At the r²SCAN level, lithium chromium hafnium sulfide (Li3Cr2HfS6) in C2/m shows a Fermi-level density of states g(EF) in the presence of SOC of 0.42 per eV per atom and a cohesive energy per atom with spin-orbit coupling (SOC) of 4.36 eV/atom.
At the r²SCAN level, NiPd3Au4 intermetallic in I4/mmm shows a Fermi-level density of states g(EF) in the presence of SOC of 0.58 per eV per atom.
At the r²SCAN level, YAu3In intermetallic in Pmmn shows a Fermi-level density of states g(EF) in the presence of SOC of 0.36 per eV per atom.
According to r²SCAN, Co3Pt4Cu intermetallic in P4/mmm has a Fermi-level density of states g(EF) in the presence of SOC of 0.65 per eV per atom and a cohesive energy per atom with spin-orbit coupling (SOC) of 4.94 eV/atom.
According to r²SCAN, V3RhAu in I4mm has a Fermi-level density of states g(EF) in the presence of SOC of 0.83 per eV per atom.
At the r²SCAN level, Ba2PdAuIn4 intermetallic in Amm2 shows a Fermi-level density of states g(EF) in the presence of SOC of 0.51 per eV per atom.
According to r²SCAN, Ba2Ag3ZnSn4 intermetallic in P-4m2 has a Fermi-level density of states g(EF) in the presence of SOC of 0.40 per eV per atom.
At the r²SCAN level, Nb14RuIr intermetallic in Cmmm shows a Fermi-level density of states g(EF) in the presence of SOC of 0.84 per eV per atom and a cohesive energy per atom with spin-orbit coupling (SOC) of 6.52 eV/atom.